Computed values

BaC4O4 in I41/amd was studied in DFT-HSE06, where its computed direct band gap equals 5.673 eV.

Within DFT-r2SCAN, BAl3As2P2 in Pm, #6 is found to have a computed direct band gap of 0.976 eV.

Within DFT-HSE06, Na2ZnSnSe4 in I-42m is found to have a computed direct band gap of 2.666 eV and a hole effective mass (harmonic mean over directions) of 0.626 m₀.

Within M06-SX, Ca3SeTe2 in P-3m1, #164 is found to have a computed direct band gap of 3.512 eV and a hole effective mass (harmonic mean over directions) of 0.367 m₀.